Compound & Symmetry & System & Theory & Remark & Result \\
\hline
rhombohedral Mn$_{3}$VTe$_{8}$ & #166 & - & r2SCAN+rVV10 & - & μ_0M_s 0.39 T; spin polarization P at the Fermi energy 57 % \\
orthorhombic TiIrSi(0 0 1) & #62 & top layer Ti, then Si & r2SCAN meta-GGA & - & outward relaxation of surface Ti atoms relative to the slab center -0.16 angstrom \\
rutile tin dioxide & - & tin–oxygen divacancy ($\mathrm{V_{Sn}}$–$\mathrm{V_{O}}$) & r2SCAN meta-GGA & v_O–v_Sn can rearrange into a lower defect & lowest energy found relative to the nearest-neighbour configuration for defects 3.61 Å apart in charge state -2 2.13 eV; lowest energy found relative to the nearest-neighbour configuration for defects 3.81 Å apart in charge state -2 1.96 eV; lowest energy found relative to the nearest-neighbour configuration for defects 4.26 Å apart in charge state -2 2.31 eV; lowest energy found relative to the nearest-neighbour configuration for defects 4.67 Å apart in charge state -2 1.41 eV \\
half-Heusler HoPdBi & - & carbon-on-bismuth substitution ($\mathrm{C_{Bi}}$) & r2SCAN with HSE06 band edges & 4f levels left out & E(0/-1) - E$_{VBM}$ 0.01 eV; E$_{CBM}$ - E(0/-1) 0.13 eV \\
stillwellite-type barium borophosphate(21$\bar{3}$0) & - & top layer O, then half a layer of O, BaP (out of Ba$_{2}$BP$_{2}$O$_{2}$), O (out of 3 O), O (out of BO$_{2}$), O, half a layer of O, BaBP (out of Ba$_{2}$BP$_{2}$O$_{2}$), BO$_{2}$, O, 3 O, O, BO (out of BO$_{2}$) and BaP, from the bulk band edges & HSE06 hybrid DFT & - & ionisation energy 7.86 eV \\
monoclinic MgPtAu$_{2}$O$_{4}$(0 0 1) & #10 & top layer 2 Au, then 2 O, from the bulk band edges & r2SCAN meta-GGA & - & EA 5.03 eV \\
rhombohedral magnesium hafnate (MgHfO$_{3}$) & #161 & (11$\bar{2}$0) surface plane, top layer O, then 2 O, from the bulk band edges & r2SCAN meta-GGA & - & ionisation energy 7.65 eV \\
scheelite-type calcium selenate & - & lithium-on-calcium substitution ($\mathrm{Li_{Ca}}$) & DD-RSH-CAM & further charges may be stable & E(+1/-1) - E$_{VBM}$ 2.41 eV; E$_{CBM}$ - E(+1/-1) 5.72 eV \\